Simulation summary

AgMnTe4 (No. 12) by r2SCAN+rVV10 → states at the Fermi level 0.38 per eV per atom
RuRh2Pt (No. 119) by r²SCAN → states at the Fermi level 1.15 per eV per atom
La3Mg7Cu4 (No. 12) by r²SCAN → states at the Fermi level 0.71 per eV per atom
ScHf2Pd4Ge4 (No. 71) by r²SCAN → states at the Fermi level 0.45 per eV per atom
Nb4Ni2N (Fd-3m) by r²SCAN → states at the Fermi level 0.58 per eV per atom
Ba5AuP (P21/m) by r2SCAN+rVV10 → states at the Fermi level 0.41 per eV per atom
Ca2Au6GeSi (Pmmn) by r²SCAN → states at the Fermi level 0.29 per eV per atom
UHg2 (No. 191) by r²SCAN → states at the Fermi level 0.47 per eV per atom